1. near-interface Al_Si in the SiO2/Si3N4 system, distance to interface 2 = 1.1 Å, in a-SiO2, nearest neighbors 1 × N, 3 × O: TASK (remark: one site in one model; one charge is only metastable; the same calculation in HSE06 missed its lab check) thermodynamic transition level ε(0/-1) relative to the valence band maximum of amorphous Si3N4 -0.36 eV